Computed values

Formula; Space group; System; Theory; Frequency ω at which the normalized cumulative κL reaches 50% [cm-1]; Frequency ω at which the normalized cumulative κL reaches 90% [cm-1]
Sr3LaP3; P213; at 600 K; r2SCAN+rVV10; 43; 109
Ba3 Mn1 O9 Ti2; P6₃mc; T/K = 600; r2SCAN+U; 61; 220
BaBiO2I; Cmcm; at 600 K; r²SCAN; 41; 321
inverse perovskite LiBaH₃; -; T/K = 300; r²SCAN; 64; 105
Na2Mg(SeO4)2·2H2O; P-1; at 300 K; r²SCAN; 58; 186
Al2SiTe; I-42d; at 600 K; r2SCAN+rVV10; 45; 94
CaYAgTe2Se; Cmcm; at 300 K; r2SCAN+rVV10; 33; 106
Cu2 Ga1 O4 Sc1; P3̄m1; T/K = 600; r²SCAN; 94; 287
La2CoAlO6; R-3; at 600 K; r2SCAN+U; 171; 408
Cr4 F11 O1; C2; T/K = 300; r2SCAN+U; 80; 188
Ni2GeO4; Fd-3m; at 300 K; r2SCAN+U; 76; 181
ZnSnAs2; P-4m2; at 600 K; r2SCAN+rVV10; 43; 97
O2 Pr2 Te1; I4/mmm; T/K = 600; r²SCAN; 74; 388
ordered Cs₀.₅Rb₀.₅CaBi; P4mm; T/K = 600; r2SCAN+rVV10; 29; 171
Al4 C6 Zr3; R3̄m; T/K = 600; r²SCAN; 158; 366
Ge3 S4 Sr1; Pm; T/K = 600; r²SCAN; 52; 145
Mn3 O4; I4₁/amd; T/K = 600; r2SCAN+U; 81; 302
Gd1 La15 O24; C2; T/K = 300; r²SCAN; 46; 100
Ba1 S2 Se1; P4̄2₁m; T/K = 600; r2SCAN+rVV10; 41; 85
Mo3Se4; R-3; at 600 K; r²SCAN; 30; 61
Ca1 Li2 O4 Si1; I4̄2m; T/K = 300; r²SCAN; 115; 293
As3 La1 Mg3; R3̄; T/K = 300; r2SCAN+rVV10; 45; 93
monoclinic BiMnO₃; C2/c; T/K = 300; r2SCAN+U; 43; 215
Ba4BiSbO; I4mm; at 600 K; r2SCAN+rVV10; 32; 114
La1 S3 Sc1; Pnma; T/K = 600; r²SCAN; 60; 253
Cu1 I2 O2 Sr2; I4/mmm; T/K = 300; r2SCAN+rVV10; 46; 183
rock salt PbTe; Fm3̄m; T/K = 300; r2SCAN+rVV10; 41; 86
Ba4 Br6 O1; P6₃mc; T/K = 300; r2SCAN+rVV10; 24; 100
In2 O7 Ti2; C2/m; T/K = 300; r²SCAN; 60; 156
Li2CoSiO4; Pna21; at 300 K; r2SCAN+U; 69; 119
Cu1 O6 Pt1 W1; Pc; T/K = 300; r²SCAN; 64; 161
SrZrGeO5; C2/c; at 300 K; r²SCAN; 93; 549